{"formula": "TiAgCuFr₂S₄", "sg": "C222", "xc": "DFT (PBEsol)", "atomic volume [A^3/atom]": 26}
{"formula": "CuSc₄Mg₃", "sg": "P4/mmm", "xc": "SevenNet-0 (machine-learned potential)", "remark": "doubtful: it relaxed to a cell whose proportions differ from the given one's by over 8%", "E_f [eV/atom]": -0.1}
{"formula": "roquesite (InCuS₂)", "experimental value": "band gap 1.54 eV (chalcopyrite)", "xc": "HSE06 hybrid DFT", "theoretical band gap [eV]": 1.2}
{"formula": "W₃Ta", "sg": "P4/nmm", "xc": "SevenNet-0 (machine-learned potential)", "second-order elastic constant C44 [GPa]": 19.14, "ν (Hill average)": 0.444, "aggregate compressional wave velocity VP [km s⁻¹]": 4.040, "transverse sound velocity vt of the polycrystalline aggregate [km s⁻¹]": 1.278, "Debye temperature ΘD from the average sound velocity [K]": 169.8}
{"formula": "InRh₃Mg₂", "sg": "Cmmm", "case": "-2.25% uniaxial strain along [100]", "xc": "HSE06 hybrid DFT", "frequency of the lowest Γ-point optical mode (negative values denote imaginary frequencies) [cm-1]": 95.84}
{"formula": "TiHgCu₂SSe₃", "sg": "Cm", "xc": "r2SCAN meta-GGA", "frequency of the lowest Γ-point optical mode (negative values denote imaginary frequencies) [cm-1]": 34.65}
{"formula": "Sc3Pt2Ga", "sg": "P4/mmm", "xc": "LDA+SOC", "density of states within about 0.2 eV of the Fermi energy [states/eV per atom]": 0.571}
{"formula": "InRhZrMg", "sg": "F4̄3m", "xc": "PET-OMat-S (machine-learned potential)", "frequency of the lowest Γ-point optical mode (negative values denote imaginary frequencies) [cm-1]": 71.31}
{"formula": "ZrAl₂PbO₆", "sg": "P3̄m1", "xc": "r2SCAN meta-GGA", "atomic volume [A^3/atom]": 12}
{"formula": "BiAgSr", "sg": "P6̄m2", "xc": "PET-OMat-S (machine-learned potential)", "remark": "without LO-TO splitting", "highest phonon wavenumber at q = 0 (without LO–TO splitting) [cm-1]": 132}
{"formula": "YTeBr", "sg": "Pmmn", "case": "+2% biaxial strain in the (001) plane, other dimensions held", "xc": "r2SCAN+D3(BJ)", "theoretical band gap [eV]": 1.8}
{"formula": "NiSbAs", "sg": "P2₁/c", "xc": "DFT (PBEsol)", "E_f [eV/atom]": -0.3}